According to HSE06, a complex of Be replacing Al and Ge replacing Al in w-aluminium nitride (charge +1, spin 1/2, about C1 symmetry, nucleus: Al with 4 N at 1.87 to 1.90 Å, 1.89 Å from the atom with the most spin) has a ²⁷Al quadrupolar coupling constant of 5.10 MHz, an EFG asymmetry parameter η of 0.30, a Voronoi spin population of the atom of -0.002 electrons, a s-orbital spin population in the atom's PAW sphere of -0.003 electrons, a p-orbital spin population in the atom's PAW sphere of -0.005 electrons and a d contribution to the site's PAW-sphere spin magnetisation of 0.004 electrons.